Simulation summary

- MgPdSi2Sr4 (I4/mcm): DFT (r2SCAN) shear modulus μ 25 GPa, Young's modulus 62 GPa
- GaMn3Si2Ti3 (P-62m): DFT (PBEsol) shear modulus μ 100 GPa, Young's modulus 256 GPa
- BiS2 (C2/m): r²SCAN+rVV10 shear modulus μ 21 GPa, Young's modulus 52 GPa
- AgInS2 (Fd-3m): DFT (r2SCAN) shear modulus μ 29 GPa, Young's modulus 77 GPa
- AsFe4GeLa8N12P2Ti4 (Pmm2): DFT (r2SCAN) shear modulus μ 67 GPa, Young's modulus 169 GPa
- ErMn2Si2 (I4/mmm): DFT (r2SCAN) shear modulus μ 90 GPa, Young's modulus 220 GPa
- HfLa3LiO9Ti (P-1): DFT (r2SCAN) shear modulus μ 75 GPa, Young's modulus 187 GPa
- Cd4O9Ta2 (P-3c1): DFT (r2SCAN) shear modulus μ 45 GPa, Young's modulus 122 GPa